{"compound": "monoclinic zirconium oxide", "system": "La(Zr), charge +1, spin 1, about C1 symmetry, nucleus: Zr with 7 O at 2.01 to 2.35 Å, 2.13 Å from the atom with the most spin", "method": "DD-PBE0 on HSE06 geometries", "remark": "a lower, rearranged state exists", "C_Q(⁹¹Zr) [MHz]": -43.4, "N↑ − N↓ in the atom's Voronoi cell [electrons]": -0.014}
{"compound": "HfZrO4", "space_group": "Pc", "system": "Al on Zr's site, polar orthorhombic phase, Hf and Zr in alternate (001) planes, charge +1, spin 1, about C1 symmetry, nucleus: Zr with 7 O at 2.00 to 2.51 Å, 2.51 Å from the atom with the most spin", "method": "PBEsol on HSE06 geometries", "remark": "a lower, rearranged state exists", "C_Q(⁹¹Zr) [MHz]": -35.4, "N↑ − N↓ in the atom's Voronoi cell [electrons]": -0.007}